gas-phase reaction SnF4(PMe3) → SnF4 + PMe3 by PBE0-D3(BJ) -> d(Sn-P) to the leaving ligand in the reactant 2.578 Å, total Wiberg-Mayer bond order to the dissociating ligand 0.59, relaxed bond force constant k_relaxed for the bond that dissociates 110 N/m, net Bader charge on the leaving group in the reactant 0.38 e, D_e to unrelaxed fragments 229 kJ/mol
gas-phase reaction SnF4(PH3) → SnF4 + PH3 by PBE0-D3(BJ) -> d(Sn-P) to the leaving ligand in the reactant 2.710 Å, total Wiberg-Mayer bond order to the dissociating ligand 0.46, relaxed bond force constant k_relaxed for the bond that dissociates 56 N/m, net Bader charge on the leaving group in the reactant 0.24 e, D_e to unrelaxed fragments 107 kJ/mol